r2SCAN+rVV10 predicts that BaAg2GeSe2S2 in C2, No. 5 has an effective mass of electrons at an angle of 14° to the crystallographic c axis of 0.37 m0, a b-axis electron effective mass of 0.41 m0 and a CB effective mass me* at 14° from the a* direction of 0.46 m0.
r2SCAN+rVV10 predicts that C10H13ClN6O3 in P-1, No. 2 has a conduction-band effective mass at 3° from the a axis of 3.2 m0 and an electron effective mass m* along a direction tilted 14° from the reciprocal axis b* of 7.2 m0.
DFT-r2SCAN predicts that ZIS (ZnIn2S4) in P-42m, No. 111 has an in-plane (ab) electron effective mass of 0.21 m0 and an effective electron mass in the c direction of 0.23 m0.
r2SCAN+rVV10 predicts that In6SnTe10 in C2 has a b-axis electron effective mass of 0.31 m0, an electron m* at 12° relative to [101] of 0.47 m0 and an effective mass of electrons at an angle of 23° to the crystallographic c axis of 1.3 m0.
DFT-r2SCAN gives InAlO3 in R-3 an in-plane (ab) electron effective mass of 0.33 m0 and an effective electron mass in the c direction of 0.28 m0.
DFT-r2SCAN predicts that NaCe3S6 in Cmc21, No. 36 has an electron effective mass me* along the a direction of 50 m0.
DFT-r2SCAN gives Na2Ba3(CN2)4 in P21/c, No. 14 a b-axis electron effective mass of 3.1 m0, an effective mass of electrons at an angle of 5° to the crystallographic c axis of 3.2 m0 and a CB effective mass me* at 5° from the a* direction of 4.7 m0.
DFT-r2SCAN predicts that KZn4P3 in R-3m, No. 166 has an in-plane (ab) electron effective mass of 0.25 m0 and an effective electron mass in the c direction of 2.4 m0.
DFT-r2SCAN predicts that MgPuO4 in P21/c, No. 14 has a b-axis electron effective mass of 2.2 m0 and an effective electron mass in the c direction of 3.1 m0.
DFT-r2SCAN gives gamma-uranium(VI) oxide in I41/amd, No. 141 an in-plane (ab) electron effective mass of 7.1 m0.
DFT-r2SCAN gives NaSrRuO4 in I4mm, No. 107 an in-plane (ab) electron effective mass of 0.18 m0.
DFT-r2SCAN predicts that Zn8O2(BO3)3(OH)3 in R32, No. 155 has an in-plane (ab) electron effective mass of 0.44 m0 and an effective electron mass in the c direction of 0.46 m0.
DFT-r2SCAN predicts that Li2HfTiRh2Ge2 in P-4m2, No. 115 has an in-plane (ab) electron effective mass of 1.4 m0 and an effective electron mass in the c direction of 0.61 m0.
r2SCAN+rVV10 predicts that C16H8N6 in P21/c, No. 14 has an electron effective mass perpendicular to the bc plane of 2.0 m0, a b-axis electron effective mass of 37 m0 and an effective electron mass in the c direction of 49 m0.
r2SCAN+rVV10 predicts that CaSbS2Br in C2/m has a b-axis electron effective mass of 0.18 m0, an electron m* at 11° relative to the a–b plane normal of 1.1 m0 and a conduction-band effective mass at 11° from the a axis of 9.9 m0.
r2SCAN+rVV10 gives Li2Cu2Br5 in P-1 an electron m* at 10° relative to [101] of 2.0 m0, an electron m* at 29° relative to [11−1] of 6.6 m0 and an electron m* at 6° relative to [1−10] of 18 m0.